Computed values

Mg6Pd10Ag (No. 162) by r2SCAN → volume-normalized absorption cross section of a small nanosphere in water (400–700 nm) 23 μm²/μm³, volume-normalized absorption cross section of a small nanosphere in water (700–1350 nm) 5.2 μm²/μm³
PdAg12Au3 (No. 123) by r2SCAN → volume-normalized absorption cross section of a small nanosphere in water (400–700 nm) 40 μm²/μm³, volume-normalized absorption cross section of a small nanosphere in water (700–1350 nm) 0.91 μm²/μm³